Calculated properties

As_Si in Ga2LaSi2 (space group P-3m1, trigonal) (1-in-18 replacement) was studied in DFT (LDA), where its DOS within ~0.4 eV of EF equals 0.373 states/eV per atom.
Al2B5N5As2 (space group R3m, rhombohedral) was studied in r2SCAN+rVV10, where its DOS within ~0.4 eV of EF equals 0.091 states/eV per atom.
Se_S in Ti5As2S (space group Pbam, orthorhombic) (1-in-4 replacement) was studied in LAK, where its DOS within ~0.4 eV of EF equals 0.655 states/eV per atom.
P_Se (next to 2 Mn and 3 Ni) in a sheet of NiCoMnSe3 (1-in-18 replacement) was studied in r2SCAN+rVV10 (remark: doubtful: the cells may be in different spin or electronic states, so their differences needn't come from the stated change), where its DOS within ~0.4 eV of EF equals 0.494 states/eV per atom, its DOS spin polarization near EF equals 28.96 %, its net spin magnetic moment per cell equals 31.73 Bohr magnetons and its maximum local spin moment equals 3.944 Bohr magnetons.
As substituting for C (site 1 of 4) in SnSi5C4Ge2 (space group Pmm2) (1 in 16) was studied in SCAN+rVV10, where its DOS within ~0.4 eV of EF equals 0.105 states/eV per atom.
Co_Ru in Ga2RuCa (space group R-3m, rhombohedral) (1-in-8 replacement) was studied in DFT-PBEsol, where its DOS within ~0.4 eV of EF equals 0.494 states/eV per atom.
Within BEEF-vdW, neutral Zr_Ta (site 1 of 3) in Mo6Ta5Zr (space group C2/m, monoclinic) (calculated in a cell of 24 atoms) is found to have a DOS within ~0.4 eV of EF of 1.013 states/eV per atom.
Within DFT (r2SCAN), Pt_Pd in PdRu3Sc4 (space group P4/mmm, tetragonal) (1-in-4 replacement) is found to have a DOS within ~0.4 eV of EF of 0.526 states/eV per atom.
Ag substituting for Cu in YbCuPbSe3 (space group Cmcm) (1 in 6) was studied in DFT-PBEsol, where its DOS within ~0.4 eV of EF equals 2.270 states/eV per atom.
C_N (next to 1 Hf and 5 Zr) in NbZr3Hf2N6 (space group P4mm, tetragonal) (x_C = 8.33%) was studied in DFT-PBEsol, where its DOS within ~0.4 eV of EF equals 0.314 states/eV per atom.
Ge substituting for Si in CaLa2Si2 (space group P4/mbm) (1 in 12) was studied in SG4, where its DOS within ~0.4 eV of EF equals 0.606 states/eV per atom.
Within DFT (r2SCAN), Ni_Rh in Pt6RhMn (space group I4/mmm, tetragonal) (1-in-4 replacement) is found to have a DOS within ~0.4 eV of EF of 1.005 states/eV per atom, a DOS spin polarization near EF of -5.11 %, a net spin magnetic moment per cell of 4.516 Bohr magnetons and a maximum local spin moment of 4.115 Bohr magnetons.